Simulation summary

HfPtS2Se2 (P2/m), +3.38% shear strain between [001] and [010]
functional: HSE03
calculated minimum direct band gap: 1.318 eV

Ga (gallium) (Cmce), +1% uniaxial strain along [010]
functional: LDA
min. optical phonon freq. at Γ (imag. as negative): 59.88 cm⁻¹

Ag2ZnIn2S5 (P3m1), +3% biaxial strain in the (0001) plane
functional: LDA
near-Fermi-level density of states (DOS, window half-width ≈ 0.4 eV): 0.345 states/eV per atom

Li7TiO6 (R3)
functional: r2SCAN
near-Fermi-level density of states (DOS, window half-width ≈ 0.4 eV): 0.368 states/eV per atom

L12 MnNi3 (Pm-3m)
functional: LDA
near-Fermi-level density of states (DOS, window half-width ≈ 0.2 eV): 1.012 states/eV per atom
spin polarization P close to the Fermi level: -7.42 %
max. atomic spin moment m_s: 3.429 μ_B
experiment: ordered moment = 3.18 μB (for Mn, ordered alloy, average Mn moment)

ZnGeVO4 (Pnma)
functional: PBE+U
lattice constant a: 10.78 Å
unit cell dimension b: 6.212 Å
cell parameter along the c axis: 5.019 Å

Cu2CoMnO4 (I-4m2), +1% biaxial strain in the (001) plane
functional: PBEsol
remark: doubtful
near-Fermi-level density of states (DOS, window half-width ≈ 0.2 eV): 0.455 states/eV per atom
spin polarization P close to the Fermi level: 26.78 %

Sn2SSe, 2D sheet, -1.2% uniaxial strain along a shortest lattice vector
functional: HSE06@PBE
calculated minimum direct band gap: 1.305 eV

CdHgAsBr (R3m), -3.6% uniaxial strain along [0001], other dimensions held
functional: PBEsol
calculated bandgap: 0.00 eV

PtPdNiSi6 (Imm2)
functional: PET-OMat-S (machine-learned potential)
remark: without LO-TO splitting
maximum zone-center phonon frequency (no LO-TO splitting): 371 cm⁻¹

IrWO5 (Amm2), -0.8% biaxial strain in the (001) plane
functional: rSCAN
V/N: 12.9 A^3/atom

GaYO3 (R-3c)
functional: PBE
hole effective mass m_h* harmonically averaged over directions: 1.199 m_0

GaAs (gallium arsenide) (P63/mmc)
functional: GFN1-xTB (tight binding)
bulk modulus K: 65 GPa
experiment: GaAs (zincblende, F-43m): bulk modulus = 78.9 GPa (low-temperature limit)

Sr2Y2CP2 (P-6m2)
functional: PBE
near-Fermi-level density of states (DOS, window half-width ≈ 0.2 eV): 0.205 states/eV per atom

Ni2Cu3 (C2/m), -1% biaxial strain in the (001) plane
functional: PBE
lattice constant a: 7.886 Å
unit cell dimension b: 3.559 Å
cell parameter along the c axis: 5.620 Å
density: 8.976 g/cm³
mean nearest-neighbour (NN) spacing: 2.499 Å
shortest Cu–neighbor distance in the first coordination shell: 2.504 Å

CsKMnH6 (F-43m)
functional: HSE06
net magnetization: 0.33 μ_B/atom